Simulation summary

According to r²SCAN, TiSn4S8Se2 in P3m1 (remark: doubtful: it includes the strain energy of another functional's geometry) has a formation energy of -0.66 eV per atom. According to r²SCAN, ordered PbZr0.5Ti0.5O3 in R3m (remark: doubtful: it includes the strain energy of another functional's geometry) has a formation energy of -2.61 eV per atom. At the MACE-MPA-0 (machine-learned potential) level, Sr2LaNbO6 in I4/m shows a formation energy of -3.12 eV per atom. According to LAK, a sheet of Sc5SbSe9 (remark: doubtful: it includes the strain energy of another functional's geometry) has a formation energy of -1.49 eV per atom. At the r²SCAN level, Rb8GaNbO8 in C2/m (remark: doubtful: it includes the strain energy of another functional's geometry) shows a formation energy of -1.55 eV per atom. At the LDA level, NbSbBr in P-6m2 (remark: doubtful: it includes the strain energy of another functional's geometry) shows a formation energy of -0.47 eV per atom. At the PET-OMat-S (machine-learned potential) level, TiTaRuAl in P4mm shows a formation energy of -0.33 eV per atom. At the PET-OMat-S (machine-learned potential) level, orthorhombic Co2P shows a formation energy of -0.53 eV per atom. As measured, it has a formation enthalpy of -196 kJ/mol (298 K). According to PBE+U, Eu2CoC4 in Ibam has a formation energy of 0.04 eV per atom. At the r²SCAN level, Na3NbO8 in I-42m shows a formation energy of -1.51 eV per atom. At the LDA level, FeCo3Pt2 in P3m1 (remark: doubtful: it includes the strain energy of another functional's geometry) shows a formation energy of 0.09 eV per atom. At the vdW-DF-C09 level, monoclinic HfO2 in P21/c shows a formation energy of -3.83 eV per atom. In experiments on it, the formation enthalpy is -1144.7 kJ/mol (monoclinic, 298 K). According to LDA, ordered SnS0.5Se0.5 in P21/c has a formation energy of -0.44 eV per atom. At the PBE+rVV10L level, ordered Sc0.8In0.2N in R-3m (remark: doubtful: it includes the strain energy of another functional's geometry) shows a formation energy of -1.54 eV per atom. At the LDA level, Sn4S5Se3 in Cm (remark: doubtful: it includes the strain energy of another functional's geometry) shows a formation energy of -0.47 eV per atom. According to GGA-PBEsol, Pb2HfNbO6 in I4mm has a formation energy of -2.35 eV per atom. At the GGA-PBE level, a nanosheet of NbSnSe4 (remark: doubtful: it includes the strain energy of another functional's geometry) shows a formation energy of -0.52 eV per atom. At the SevenNet-0 (machine-learned potential) level, ordered InP0.5Sb0.5 in P4/mmm shows a formation energy of 0.08 eV per atom. At the GGA-PBE level, ordered Ga0.25Sc0.75N in P-43m shows a formation energy of -1.25 eV per atom. At the LDA level, Mn3GaN in Pm-3m shows a formation energy of -0.51 eV per atom. At the LDA level, ordered Sc0.75Al0.25N in Pm-3m shows a formation energy of -2.03 eV per atom. According to MACE-MPA-0 (machine-learned potential), CdZnS2 in F-43m has a formation energy of -0.70 eV per atom. At the GGA-PBEsol level, CoPtNi6 in P4/mmm shows a formation energy of -0.02 eV per atom. According to r²SCAN, BiVTe4 in C2/m (remark: doubtful: it includes the strain energy of another functional's geometry) has a formation energy of -0.16 eV per atom. At the PBE+U level, Na4Fe3NiO8 in R-3m shows a formation energy of -1.69 eV per atom. At the MS2 level, Pd2GeSi in P4mm shows a formation energy of -0.44 eV per atom. According to MACE-MPA-0 (machine-learned potential), Zr3SiO8 in R-3m has a formation energy of -3.03 eV per atom. According to GGA-PBEsol, Ge2ScGa3S8 in C222 (remark: doubtful: it includes the strain energy of another functional's geometry) has a formation energy of -0.66 eV per atom. At the GGA-PBE level, Mn3CuN in P-4m2 (remark: doubtful) shows a formation energy of -0.13 eV per atom. According to PBE+U, BaGdMn2O5 in P4/mmm has a formation energy of -2.78 eV per atom. According to r²SCAN, Cu3In2AlO6 in C2/m (remark: doubtful: it includes the strain energy of another functional's geometry) has a formation energy of -1.57 eV per atom. According to GGA-PBEsol, ordered TiS0.75Se1.25 in P3m1 (remark: doubtful: it includes the strain energy of another functional's geometry) has a formation energy of -1.23 eV per atom.